{"compound": "bare (0001) surface of α-Al2O3", "system": "surface Al atom (bonded to 6 O; 0.7 Å below the adsorbate-free surface's top heavy atom) beside reacted SiMe2Cl2 (split into C2H6ClSi (on O) and Cl (on Al)), coverage = 0.73/nm2", "method": "r²SCAN+rVV10", "remark": "other products may be lower", "smallest bond length d(Al–O) [Å]": 1.73, "longest Al-O bond distance [Å]": 2.14}